Computed values

1. orthorhombic NbW (Cmmm), (100) slab, 6.4 Å thick film: LDA mean distance to the closest neighbouring atom 2.631 Å, slab thickness d between the centres of the outermost atoms 4.743 Å, minimum nearest-neighbour distance 2.595 Å
2. InYSc2N4 (Pmm2), neutral N vacancy (site 2 of 4), 32-atom cell, from the pure elements: PBE formation energy 2.02 eV
3. 3R-MoSe₂ (R3m), freestanding sheet, 2 monolayers: HSE06@PBE (remark: doubtful) ionization potential (IP) 5.21 eV
4. monoclinic SnZnO₃ (C2/m): MACE-MPA-0 (machine-learned potential) V/N 14.1 Å3/atom
5. orthorhombic SnZr₂Sr₃O₉ (Cmmm): r2SCAN V/N 14.0 Å3/atom
6. trigonal Si₁₂CN₁₅ (P3): LDA maximum site-projected spin moment 0.520 μ_B
7. orthorhombic Al₄CuAu (Cmme): MACE-MPA-0 (machine-learned potential) formation energy -0.15 eV atom⁻¹
8. Cd3Zn2S5 (Cm): PBE minimum nearest-neighbour distance 2.356 Å
9. NbSeTe (P-3m1): PBE+D3(BJ) (remark: doubtful) density of states within about 0.4 eV of the Fermi energy 0.770 states/eV per atom
10. trigonal K₂TeO₃ (P3̄): PBEsol mean clamped-ion dielectric constant 2.910, directionally averaged long-wavelength refractive index 1.706, birefringence (n_e − n_o) -0.065
11. orthorhombic ordered Zr₀.₂₅Ti₀.₇₅N (Cmmm): vdW-DF-cx density of states within about 0.4 eV of the Fermi energy 0.413 states/eV per atom
12. orthorhombic VTi₅O₁₀ (Amm2), nitrogen at the oxygen position (site 1 of 6), dopant: N, 10%: PBEsol density of states within about 0.4 eV of the Fermi energy 0.448 states/eV per atom, DOS spin polarization near E_F 23.31 %, net spin magnetisation per cell 2.36 μ_B, maximum site-projected spin moment 1.500 μ_B